First-principles data

La<sub>2</sub>Pd<sub>6</sub>Sn (space group P-3m1, #164); PET-OMAD-S (machine-learned potential); Hill shear modulus 27.22 GPa; Hill Young's modulus E<sub>H</sub> 75.31 GPa; second-order elastic constant C<sub>11</sub> 171.6 GPa; second-order elastic constant C<sub>12</sub> 81.69 GPa; second-order elastic constant C<sub>13</sub> 81.81 GPa; second-order elastic constant C<sub>33</sub> 141.5 GPa
KTlSe<sub>3</sub> (space group Cmc2<sub>1</sub>, #36); PET-MAD-S 1.6+D3(BJ) (machine-learned potential); Hill shear modulus 11.72 GPa; Hill Young's modulus E<sub>H</sub> 29.68 GPa; ν<sub>VRH</sub> 0.266; longitudinal sound speed in the polycrystalline material 2.588 km/s; transverse acoustic velocity v<sub>T</sub> in polycrystalline form 1.462 km/s; Debye temperature (elastic) 157.4 K
ordered Mg<sub>0.5</sub>Zn<sub>0.25</sub>Cd<sub>0.25</sub>S<sub>0.75</sub>Se<sub>0.25</sub> (space group P4/mmm, #123); PET-OMat-S (machine-learned potential); Hill shear modulus 39.43 GPa; Hill Young's modulus E<sub>H</sub> 100.3 GPa; second-order elastic constant C<sub>11</sub> 125.3 GPa; second-order elastic constant C<sub>12</sub> 45.92 GPa; second-order elastic constant C<sub>13</sub> 47.44 GPa; second-order elastic constant C<sub>33</sub> 126.7 GPa
RbKCdSn (space group Amm2, #38); PET-OMat-S (machine-learned potential); Hill shear modulus 5.69 GPa; Hill Young's modulus E<sub>H</sub> 14.69 GPa; ν<sub>VRH</sub> 0.291; longitudinal sound speed in the polycrystalline material 2.324 km/s; transverse acoustic velocity v<sub>T</sub> in polycrystalline form 1.261 km/s; Debye temperature (elastic) 121.2 K
SnGe<sub>8</sub>C (space group Cm, #8); MACE-MPA-0 (machine-learned potential); Hill shear modulus 31.53 GPa; Hill Young's modulus E<sub>H</sub> 81.61 GPa; maximum zone-centre vibrational frequency of the computational cell 469.3 cm-1; ν<sub>VRH</sub> 0.294; hardness (Vickers, empirical estimate) 4.761 GPa; longitudinal sound speed in the polycrystalline material 4.470 km/s
ZnAlAsS (space group Cm, #8); GGA-PBEsol; Hill shear modulus 36.65 GPa; Hill Young's modulus E<sub>H</sub> 94.07 GPa; ν<sub>VRH</sub> 0.283; longitudinal sound speed in the polycrystalline material 5.560 km/s; transverse acoustic velocity v<sub>T</sub> in polycrystalline form 3.058 km/s; Debye temperature (elastic) 367.1 K
Cs<sub>3</sub>KNa<sub>2</sub>P<sub>3</sub>H<sub>3</sub> (space group R3, #146); GGA-PBEsol; Hill shear modulus 6.96 GPa; Hill Young's modulus E<sub>H</sub> 17.96 GPa; maximum zone-centre vibrational frequency of the computational cell 2149 cm-1; mixing energy relative to CsNaPH and CsKPH in the P3m1 structure 0.892 meV atom⁻¹; ν<sub>VRH</sub> 0.289; longitudinal sound speed in the polycrystalline material 2.842 km/s
LiNbRhIn (space group F-43m, #216); HSE06 hybrid DFT; Hill shear modulus 74.15 GPa; Hill Young's modulus E<sub>H</sub> 191.9 GPa; second-order elastic constant C<sub>11</sub> 224.3 GPa; second-order elastic constant C<sub>12</sub> 120.7 GPa; second-order elastic constant C<sub>44</sub> 94.28 GPa; ν<sub>VRH</sub> 0.294
BeCu<sub>2</sub>SiTe<sub>4</sub> (space group I-42m, #121); PET-OMAD-S (machine-learned potential); Hill shear modulus 29.14 GPa; Hill Young's modulus E<sub>H</sub> 75.13 GPa; second-order elastic constant C<sub>11</sub> 84.46 GPa; second-order elastic constant C<sub>12</sub> 45.93 GPa; second-order elastic constant C<sub>13</sub> 46.44 GPa; second-order elastic constant C<sub>33</sub> 88.10 GPa
Cu4Rh2TiAl5 (space group I4/mmm); MACE-MPA-0 (machine-learned potential); Hill shear modulus 65.14 GPa; Hill Young's modulus E<sub>H</sub> 169.9 GPa; maximum zone-centre vibrational frequency of the computational cell 313.0 cm-1; ν<sub>VRH</sub> 0.304; longitudinal sound speed in the polycrystalline material 5.912 km/s; transverse acoustic velocity v<sub>T</sub> in polycrystalline form 3.135 km/s
ordered SiTe<sub>0.25</sub>S<sub>1.75</sub> (space group P1, #1); rev-vdW-DF2; Hill shear modulus 6.86 GPa; Hill Young's modulus E<sub>H</sub> 17.88 GPa; ν<sub>VRH</sub> 0.304
ordered Ba<sub>0.5</sub>Sr<sub>0.5</sub>ZnSi<sub>0.5</sub>Sn<sub>0.5</sub> (space group P3m1, #156); MACE-MPA-0 (machine-learned potential); Hill shear modulus 23.57 GPa; Hill Young's modulus E<sub>H</sub> 59.06 GPa; second-order elastic constant C<sub>11</sub> 91.48 GPa; second-order elastic constant C<sub>12</sub> 35.47 GPa; second-order elastic constant C<sub>13</sub> 26.54 GPa; second-order elastic constant C<sub>33</sub> 38.25 GPa
Ca<sub>2</sub>ZnO<sub>3</sub> (space group Cmc2<sub>1</sub>, #36); rigid-ion Morse (force field); Hill shear modulus 24.52 GPa; Hill Young's modulus E<sub>H</sub> 67.91 GPa; ν<sub>VRH</sub> 0.385; longitudinal sound speed in the polycrystalline material 6.019 km/s; transverse acoustic velocity v<sub>T</sub> in polycrystalline form 2.602 km/s; Debye temperature (elastic) 356.5 K
SnGe<sub>5</sub>Se<sub>3</sub>S<sub>3</sub> (space group Cm, #8); PET-OMat-S (machine-learned potential); Hill shear modulus 19.01 GPa; Hill Young's modulus E<sub>H</sub> 48.02 GPa; maximum zone-centre vibrational frequency of the computational cell 235.3 cm-1; ν<sub>VRH</sub> 0.263; longitudinal sound speed in the polycrystalline material 3.497 km/s; transverse acoustic velocity v<sub>T</sub> in polycrystalline form 1.982 km/s
TaCo<sub>6</sub>Al<sub>5</sub> (space group Cmmm, #65); r2SCAN meta-GGA (remark: doubtful); Hill shear modulus 111.2 GPa; Hill Young's modulus E<sub>H</sub> 279.1 GPa; ν<sub>VRH</sub> 0.255; longitudinal sound speed in the polycrystalline material 6.601 km/s; transverse acoustic velocity v<sub>T</sub> in polycrystalline form 3.783 km/s; Debye temperature (elastic) 547.6 K
RbLi2AcBi2 (space group C2/m); SevenNet-l3i5 (machine-learned potential); Hill shear modulus 5.03 GPa; Hill Young's modulus E<sub>H</sub> 13.43 GPa; second-order elastic constant C<sub>11</sub> 22.95 GPa; second-order elastic constant C<sub>12</sub> 5.32 GPa; second-order elastic constant C<sub>13</sub> 12.37 GPa; second-order elastic constant C<sub>33</sub> 15.56 GPa